Simulation summary

RPBE//rev-vdW-DF2 gives TiI₄* + H* -> TiI₃* + HI* on Si/Ti-terminated Ti₅Si₃ (0001) (remark: this method puts whole depositions too far uphill; the program warned about an electronic state) a reaction energy E_rxn, non-interacting separate adsorbates of 0.96 eV. HSE06 hybrid DFT gives a missing oxygen atom with 2 added hydrogen atoms near the GaN(0001)/Al₂O₃ interface (a-Al₂O₃/GaN(0001) Ga-face, interface 1, 0.8 Å into the a-Al₂O₃) (remark: one site in one model; one charge is only metastable; this method missed its lab check) an energy of the +2/+1 transition level relative to the valence-band edge of GaN of 3.94 eV. B3LYP-D4/C-PCM with 12 explicit outer waters predicts that aqueous-phase [Fe(C₁₀H₁₃N₂O₈)(H₂O)] (pentagonal bipyramidal, sextet, ligand bound by 2 amine N and 4 carboxyl O, protonated at carboxyl O; ligand, in any protonation state: ethylenediaminetetraacetate) has an average Fe–O(carboxyl) bond length of 2.049 angstrom, an average bond distance between Fe and the amine N of the ligand of 2.384 angstrom, a mean iron–oxygen distance for inner-sphere water ligands of 2.153 angstrom, a number of H-bonds donated to outer-shell waters of 3 and a total number of HBs accepted from the outer solvating waters of 8. DD-r2SCAN + one-dimensional multiphonon theory with HSE06 coupling predicts that the Hᵢ–Ta_Hf pair in HZO [Pc] (spin magnetic moments of 1 and 0 μB in charge states +1 and 0, respectively, metastable in charge state +1) (remark: one charge is never the lowest (negative U); a lower electronic state was found; one vibration describes it poorly; other routes probably dominate; near or past the s-wave limit, so it only shows fast capture; such values missed their lab check badly, and real capture can be far faster) has a direct NMP electron capture cross section, 300 K, charge state +1 of 7.9e-14 cm². r2SCAN meta-GGA predicts that interstitial N in monoclinic ZrO2 [P21/c] (net spin 1 μB at charge +2 and 0 μB at charge +1) (remark: this method missed its lab check) has an E(1+/2+) - E_VBM of 1.31 eV and an E_CBM - E(1+/2+) of 2.84 eV. HISS gives the point defect Mn_Ti in antiferrodistortive strontium titanate (spin magnetic moments of 3 and 4 μB in charge states 0 and -1, respectively) (remark: depends on the cell's size; may include a distortion of the host itself; such values missed their lab check) a lattice relaxation energy in charge state 0, starting from the relaxed structure of charge state -1 of 1.41 eV, a Huang–Rhys factor for lattice relaxation after the charge-state change -1 → 0, evaluated in charge state 0 of 32, an effective phonon frequency ħΩ for charge state 0 in the 0/-1 configuration coordinate diagram of 38 meV, a lattice relaxation energy in charge state -1, starting from the relaxed structure of charge state 0 of 1.57 eV, a Huang–Rhys factor for lattice relaxation after the charge-state change 0 → -1, evaluated in charge state -1 of 34 and an effective phonon frequency ħΩ for charge state -1 in the 0/-1 configuration coordinate diagram of 41 meV. r2SCAN+rVV10 gives the reaction O-H* + O-As(NMe2)2* → (O)2As(NMe2)* + HNMe2 (later ligand exchange; following O-H* + As(NMe2)3 → O-As(NMe2)2* + HNMe2; the grafted As is bonded to one O of the surface) on a-SiO₂ slab with a surface OH concentration of 4.1 per nm² (slab area 1.45 nm² per cell) (remark: one patch of a glass that a learned potential made) an ε_HOMO of the starting slab relative to the vacuum level of -5.90 eV, a pre-reaction slab LUMO (vs. vacuum) of -1.44 eV, a position of the slab's highest filled level on the vacuum scale following the reaction and release of any volatile product of -6.00 eV and an energy of the slab's lowest unoccupied state relative to the vacuum level after reaction and removal of any gas-phase product of -1.66 eV. HSE06 ΔSCF on r2SCAN+rVV10 geometries predicts that a surface Hf atom (bonded to 6 O, and to O of the adsorbate; 3.3 Å below the adsorbate-free surface's top heavy atom) beside intact adsorbed tBuOH on amorphous HfO₂ bearing 6.7 OH groups per square nanometer (at a coverage of 0.84/nm²) (remark: its lab check passed, but had no case like this; one small patch, and a learned potential made the glass; its calibration, in a metal, may not carry over; less sure for a transition metal in a compound) has a Hf 4f7/2 BE (vs. E_vac of the adsorbate-free surface, one-point calibration to experiment) of 20.81 eV. rev-vdW-DF2 gives the reaction N2H4* → NH2NH* + H* on Mo(110) precovered with 3.6 PF3 per nm² (1.12 nm² cell) (remark: the barrier may be too high, as the path starts above the reactants' lowest state) a N-H bond length in the transition state (breaking bond) of 1.33 angstrom, an imaginary frequency of the transition state (magnitude, rigid slab) of 1242 cm^-1, a net Bader charge of the adsorbate at the transition state of -0.17 e and a ZPE correction to the forward barrier of -0.19 eV. GGA-PBEsol predicts that ZrO₂ (polar orthorhombic Pca2₁) doped with Zn on 3.12% of the cation sublattice and charge-balanced by vacancies on 1.56% of O sites (0% biaxially strained (111) film, disorder represented by a single Zr₃₁ZnO₆₃ SQS, concerted polarization flip via Pbcm as the oxygens pass between cations from one side of their plane to the other) (remark: not checked against measurements) has a polarization reversal barrier of 129.5 meV per formula unit, an energy of the switched state relative to the initial state, with the dopant sites unchanged of 0.0 meV per formula unit and a c-axis spontaneous polarization, half the polarization change on switching of 65.9 μC/cm2. RPBE predicts that H diffusion along the coincidence-site-lattice interface between Rh(111) and Ti(0001) (surface cell ratio 16:13, misorientation 13.9°, Ti strain ε1 = 1.6%, ε2 = 1.6%) (remark: the same calculation in r2SCAN missed its lab check; an idealized interface; the defect probably lies lower away from the interface; a lower state lies just beyond the searched zone) has an energy of interstitial H above the most favourable H configuration there of 0.00 eV. GGA-PBEsol predicts that SnO2 [P42/mnm] (rutile-type structure, in shear on (001) along [010], other stresses relaxed) has a shear component of the Cauchy stress at an imposed shear strain of 21% of 16.1 GPa, a shear component of the Cauchy stress at an imposed shear strain of 24.5% of 18.0 GPa, a shear component of the Cauchy stress at an imposed shear strain of 28% of 19.8 GPa, a shear component of the Cauchy stress at an imposed shear strain of 31.5% of 21.5 GPa, a shear component of the Cauchy stress at an imposed shear strain of 33.2% of 22.0 GPa and a shear component of the Cauchy stress at an imposed shear strain of 35% of 21.9 GPa.